Computed values

Calculations on a (11-20)-oriented surface of trigonal AuNiSbSn in P3m1, No. 156 (d_slab = 4.1 Å) with DFT (PBEsol) yield a near-Fermi-level density of states (DOS, window half-width ≈ 0.2 eV) of 0.563 states/eV per atom.
With hybrid DFT (HSE06), we obtain for a (100)-oriented surface of monoclinic CaSc2Zn9 in C2/m, No. 12 (d_slab = 4.3 Å) a near-Fermi-level density of states (DOS, window half-width ≈ 0.2 eV) of 0.640 states/eV per atom.
Calculations on a thin (0001)-oriented layer of lithium metal (Li) (thickness ≈ 15 Å, Ag substituted for the outermost Li) with LDA (VWN) yield a near-Fermi-level density of states (DOS, window half-width ≈ 0.2 eV) of 0.383 states/eV per atom.
With rev-vdW-DF2, we obtain for rhombohedral AlP3 in R-3m, No. 166 a near-Fermi-level density of states (DOS, window half-width ≈ 0.2 eV) of 0.069 states/eV per atom.
With hybrid DFT (HSE06), we obtain for a (110) film of VRu (about 13 Å thick) a near-Fermi-level density of states (DOS, window half-width ≈ 0.2 eV) of 0.917 states/eV per atom.
Calculations on a (101)-oriented surface of tetragonal Mg2Y3 in P4/mmm, No. 123 (d_slab = 10.9 Å) with BEEF-vdW yield a near-Fermi-level density of states (DOS, window half-width ≈ 0.2 eV) of 1.423 states/eV per atom.
Calculations on a thin (001)-oriented layer of CoNi2 (thickness ≈ 10 Å, Ru substituted for the outermost Ni) with hybrid DFT (HSE06) yield a near-Fermi-level density of states (DOS, window half-width ≈ 0.2 eV) of 0.330 states/eV per atom, a degree of spin polarisation around EF of -22.45 % and a largest atomic spin magnetic moment of 2.371 Bohr magnetons.
Calculations on tetragonal NbTi2 in I4/mmm, No. 139 with r²SCAN+SOC yield a near-Fermi-level density of states (DOS, window half-width ≈ 0.2 eV) of 1.681 states/eV per atom and a mean Fermi speed of 2.772 10⁵ m/s.